Calculations on V_Ge^0 (4-fold site) in Ca2CuZn4Ge3 in P-4m2 (30 atoms/cell) with HSE06 yield a D(E) averaged from about 0.4 eV below to about 0.4 eV above EF of 0.276 states/eV per atom.

With PBEsol, we obtain for V_S^0 (next to 3 Cr and 1 Ga) in Cr4NiGaS8 in I-4m2 (28 atoms/cell) a D(E) averaged from about 0.4 eV below to about 0.4 eV above EF of 0.420 states/eV per atom, a spin polarization near the Fermi level of 56.35 %, a net spin magnetization integrated over the cell of 21.52 μB and a maximum site-projected spin moment of 2.669 μB.

Calculations on Nb_W in WTi2O6 in C222 (on 1 of 4 sublattice sites) with HSE06 yield a D(E) averaged from about 0.4 eV below to about 0.4 eV above EF of 0.145 states/eV per atom, a spin polarization near the Fermi level of 87.03 %, a net spin magnetization integrated over the cell of 7 μB and a maximum site-projected spin moment of 0.649 μB.

Calculations on Sb_Sn in Pd6SnBi2 in Cm (on 1 of 4 sublattice sites) with r2SCAN yield a D(E) averaged from about 0.4 eV below to about 0.4 eV above EF of 0.371 states/eV per atom.

Calculations on NiPdZn10 in Imm2 with r2SCAN+rVV10 yield a D(E) averaged from about 0.4 eV below to about 0.4 eV above EF of 0.272 states/eV per atom and an enthalpy of mixing ΔH_mix from the P-62m end members PdZn5 and NiZn5 of 1.488 meV atom⁻¹.

Calculations on La2YSn in P4/mmm with r2SCAN yield a D(E) averaged from about 0.4 eV below to about 0.4 eV above EF of 1.170 states/eV per atom.

With r2SCAN, we obtain for In_Sn in Sc3RuCo2Sn3 in P-62m (on 1 of 9 sublattice sites) a D(E) averaged from about 0.4 eV below to about 0.4 eV above EF of 0.628 states/eV per atom, a spin polarization near the Fermi level of -23.43 %, a net spin magnetization integrated over the cell of 4.515 μB and a maximum site-projected spin moment of 1.452 μB.

Calculations on Sb_Ta (next to 3 Se and 3 Te) in TaWSe3Te in P3m1 (on 1 of 8 sublattice sites) with r2SCAN+rVV10 (remark: doubtful: the cells may differ in a second way, such as a distortion that only some of them made, so their differences needn't come from the stated change) yield a D(E) averaged from about 0.4 eV below to about 0.4 eV above EF of 0.314 states/eV per atom.